Crystal  Symmetry  System  Theory  Remark  Result
Si(100)-2×1:H, with a single H on every dimer atom  -  reaction Hf(MeCp)2Me2 → Hf(MeCp)2Me* + Me* (opening one of the surface's Si-Si bonds; Hf(MeCp)2Me2 = dimethylbis(methylcyclopentadienyl)hafnium), at a gas pressure of 10 Pa, in a 1.18 nm² simulation cell  transition-state theory on ωB97M-V//r²SCAN+rVV10  r2SCAN+rVV10 missed its lab check on sticking probabilities; a lower path may exist; a structure isn't fully relaxed; crowded by its periodic images; the product can fall back, so it assumes a further step that takes 1 s; with estimated vibrations  common logarithm of the net per-site reaction rate in s⁻¹ at 150 °C, competition from other reactions ignored -18.2; common logarithm of the net per-site reaction rate in s⁻¹ at 250 °C, competition from other reactions ignored -15.1; common logarithm of the net per-site reaction rate in s⁻¹ at 350 °C, competition from other reactions ignored -13.0; common logarithm of the net per-site reaction rate in s⁻¹ at 450 °C, competition from other reactions ignored -11.8
initially bare m-HfO2(-111) after adsorption of 10.7 HBr/nm²  -  periodic surface cell, 1.31 nm² in area  r²SCAN+rVV10  a rebuilt layer, which a real surface needn't reach  highest occupied energy level in the top half of the slab with respect to vacuum -7.41 eV; lowest empty level of the top half of the slab, measured from vacuum -3.81 eV
α-Al2O3 (surface orientation (0001), no adsorbates)  -  ordered monolayer of the alcohol C4H10O (R-OH → RO* + H*, R = butyl, H* on a surface anion)  BEEF-vdW on rev-vdW-DF2 geometries  not checked against measurements; a small difference, which magnifies errors; at one density or more, protons moved, so the layer isn't quite the equation's product; at one density or more, a surface atom has sunk, which raises the work function, and another form may be as low  energy change per molecule added on taking the packing density from 2.56 to 3.41 per nm² (negative if energy is released) -1.9 eV; energy change per molecule added on taking the packing density from 3.41 to 5.11 per nm² (negative if energy is released) -1.6 eV
dried amorphous SiO2, with strained, exposed Si and 1.4 free OH per nm²  -  reaction SiCl4 → SiCl3* + Cl* (opening one of the surface's Si-O bonds), 1.45 nm² cell  r²SCAN+rVV10  one patch of a glass that a learned potential made; the slab has a lower form  Si–O separation at the saddle point for the bond that forms 2.21 Å; Cl–Si separation at the saddle point for the bond that forms 2.31 Å; dTS(Si–Cl) of the bond cleaved in the reaction 2.15 Å; dTS(O–Si) of the bond cleaved in the reaction 1.81 Å; lower limit of the transition-state imaginary frequency 125 cm⁻¹; zero-point energy difference between the transition state and the separated reactants 0.00 eV
TiN(001)/m-HfO2(010)/TiN(001) (+7.5 O/nm²)  -  N vacancy (in the electrode's outer plane; nearest its centre are O at 0.3 Å, Ti at 1.9 Å and Ti at 2.0 Å) in a stack  PBEsol on r²SCAN geometries  atoms' shifts narrowly missed their lab check; one small model of the interface; includes a wider rearrangement of the stack; atoms move off their sites  initial-state contribution to the defect-induced Ti 2p binding-energy shift of an atom 2.6 Å from the defect's center -0.46 eV; initial-state contribution to the defect-induced N 1s binding-energy shift of an atom 2.7 Å from the defect's center 0.07 eV; initial-state contribution to the defect-induced Ti 2p binding-energy shift of an atom 2.8 Å from the defect's center -0.04 eV; initial-state contribution to the defect-induced O 1s binding-energy shift of an atom 2.8 Å from the defect's center 0.61 eV; defect-induced N 1s BE shift without final-state effects (one atom 2.9 Å from the defect center, lower signed value of the 2 site types there) 0.06 eV; initial-state ΔBE(N 1s) due to the defect (single atom, higher ΔBE of 2 site types 2.9 Å from defect center) 0.19 eV
cubic PtAl2  Fm-3m  Al_Pt–V_Pt defect complex  PBEsol + transition-state theory with r²SCAN vibrations  the same calculation in r2SCAN missed its lab check on diffusion in compounds; a lower path may exist  lg D of the migrating defect, D in cm² s⁻¹, 300 °C -21.5
MoSe2 (4 layers, stacked AbA BcB CaC AbA)  -  anions in capital letters, lowest plane first, field D/ε0 applied along the stacking axis, positive bottom to top, atoms not allowed to move, steps give the vacuum over the slab relative to that under it, omitting the drop the field alone would produce  rev-vdW-DF2  not checked against measurements  electrostatic potential difference at -2 V/nm (above minus below, excluding the applied field's own drop) -4728.2 mV; electrostatic potential difference at -1 V/nm (above minus below, excluding the applied field's own drop) -2446.2 mV; electrostatic potential difference at -0.4 V/nm (above minus below, excluding the applied field's own drop) -1077.5 mV; electrostatic potential difference at 0 V/nm (above minus below, excluding the applied field's own drop) -164.8 mV; electrostatic potential difference at 0.4 V/nm (above minus below, excluding the applied field's own drop) 747.9 mV; electrostatic potential difference at 1 V/nm (above minus below, excluding the applied field's own drop) 2116.4 mV
bond cleavage in MoOCl4* yielding MoOCl3* and Cl* on the Mo/N-terminated (001) facet of β-phase Mo2N  -  -  optB88-vdW//rev-vdW-DF2  the same calculation in rev-vdW-DF2 missed its lab check; it probably has a faster way to split  activation energy from the adsorbed reactant 0.11 eV; transition-state energy referenced to the vapour-phase reactant -6.20 eV